{"formula": "K2AgNbS4", "sg": "Fddd", "xc": "r²SCAN+rVV10", "formation enthalpy [eV/atom]": -1.13}
{"formula": "SrZrAsN", "sg": "P4/nmm", "xc": "r²SCAN", "formation enthalpy [eV/atom]": -1.54}
{"formula": "RbAl4Sb3Te2", "sg": "P-4m2", "xc": "r²SCAN+rVV10", "formation enthalpy [eV/atom]": -0.50}
{"formula": "Ir9O", "sg": "P21/m", "xc": "r²SCAN", "formation enthalpy [eV/atom]": 0.03}
{"formula": "Zn8Ge3SiO16", "sg": "P-4m2", "xc": "r²SCAN", "formation enthalpy [eV/atom]": -1.82}
{"formula": "BaCu2P4", "sg": "Fddd", "xc": "r²SCAN", "formation enthalpy [eV/atom]": -0.58}
{"formula": "NiCo4Te10", "sg": "C2/m", "xc": "r²SCAN", "formation enthalpy [eV/atom]": -0.15}
{"formula": "Hf2TaO5N", "sg": "P21/c", "xc": "r²SCAN", "formation enthalpy [eV/atom]": -3.23}
{"formula": "Ca2Rh6B", "sg": "Fm-3m", "xc": "GGA-PBEsol", "formation enthalpy [eV/atom]": -0.30}
{"formula": "Pb2MgTeO6", "sg": "R3", "xc": "r²SCAN", "formation enthalpy [eV/atom]": -1.62}
{"formula": "CuGeSiO5", "sg": "P21/c", "xc": "r²SCAN+U+rVV10", "formation enthalpy [eV/atom]": -2.02}
{"formula": "Ti8As2S9", "sg": "C2/m", "xc": "r²SCAN", "formation enthalpy [eV/atom]": -1.46}